DFT results

Compound, Symmetry, Functional, Result, observed
half-Heusler TiIrAs, F-43m, r²SCAN, crystal density 10.18 g/cm3; energy relative to competing phases -85 meV atom⁻¹; E_coh 5.86 eV atom⁻¹, -
BiBrTe, P3m1, r2SCAN+D4, crystal density 6.48 g/cm3; energy relative to competing phases -38 meV atom⁻¹, density = 6.65 g/cm³ (experimental density)